DFT results

Heusler Ni₂ZrIn, r2SCAN structure by GGA-PBEsol => mean Fermi velocity 3.65 ×10⁵ m/s
NbRh [Pmma], r2SCAN structure, axes b < c < a by r²SCAN => mean Fermi velocity 4.95 ×10⁵ m/s
LaRh₃Si₂ [Imma, orthorhombic], r2SCAN structure, axes c < a < b by r2SCAN with spin–orbit coupling => mean Fermi velocity 5.58 ×10⁵ m/s
Li2Sr3 [P42/mnm], r2SCAN structure by LAK (remark: the structure isn't fully relaxed) => mean Fermi velocity 3.94 ×10⁵ m/s
AgCd [Pm-3m, cubic], r2SCAN structure by r²SCAN (remark: the lattice has imaginary phonons at 295 K in one or more functionals) => mean Fermi velocity 16.0 ×10⁵ m/s
Heusler Ni₂VGa, r2SCAN structure by r2SCAN with spin–orbit coupling (remark: the lattice has imaginary phonons at 295 K in one or more functionals) => mean Fermi velocity 2.94 ×10⁵ m/s
triclinic RhBi₂, r2SCAN structure, axes a < b < c by GGA-PBEsol (remark: without dispersion, so weakly bound layers or chains may lie too far apart) => mean Fermi velocity 4.81 ×10⁵ m/s
Ti₂GaN MAX phase, r2SCAN structure by GGA-PBEsol => mean Fermi velocity 4.19 ×10⁵ m/s
LaCuGe2 [Cmcm], r2SCAN structure, axes c < a < b by r2SCAN with spin–orbit coupling => mean Fermi velocity 6.77 ×10⁵ m/s
LuNiBC [P4/nmm, tetragonal], r2SCAN structure by HSE => mean Fermi velocity 7.32 ×10⁵ m/s
Ba₃Sn₅ [Cmcm, orthorhombic], r2SCAN structure, axes b < a < c by LAK => mean Fermi velocity 3.72 ×10⁵ m/s
La₄As₃ [I-43d, cubic], r2SCAN structure by r2SCAN with spin–orbit coupling (remark: without dispersion, so weakly bound layers or chains may lie too far apart) => mean Fermi velocity 2.22 ×10⁵ m/s